Computed values

r2SCAN+U run on CuPtO2 (I4122) finished: bulk modulus B_0 = 183 GPa
r2SCAN run on Cs2SiAs2 (Ibam) finished: bulk modulus B_0 = 18 GPa
r2SCAN run on SrMgMo2N4 (P-3m1) finished: bulk modulus B_0 = 236 GPa
r2SCAN run on Y2MnNi3 (P-3m1) finished: bulk modulus B_0 = 100 GPa